Computed values

According to PBE, a 2D form of ordered WTe1.5S0.5 (remark: doubtful: it includes the strain energy of another functional's geometry) has an enthalpy of formation of -0.21 eV atom⁻¹.

According to PBE, Co3Cu2AgSn2 [Pmm2, #25] (remark: doubtful: it includes the strain energy of another functional's geometry) has an enthalpy of formation of 0.16 eV atom⁻¹.